Computed values

Task: estimate the vdW-DF3-opt1 result for Sn<sub>4</sub>Pb<sub>4</sub>S<sub>2</sub>Te<sub>3</sub>Se<sub>3</sub> in #10 (remark: doubtful: the cell and its end members may not have kept one structure).
Answer: mixing enthalpy with respect to R-3m Pb<sub>2</sub>Sn<sub>2</sub>SSe<sub>3</sub> and R-3m Pb<sub>2</sub>Sn<sub>2</sub>STe<sub>3</sub> 20.84 meV/atom

Q: What does vdW-DF3-opt1 give for Pb4Sn4S2Te5Se in P2/m?
A: The mixing enthalpy with respect to R-3m Pb<sub>2</sub>Sn<sub>2</sub>SSe<sub>3</sub> and R-3m Pb<sub>2</sub>Sn<sub>2</sub>STe<sub>3</sub> is 5.548 meV/atom.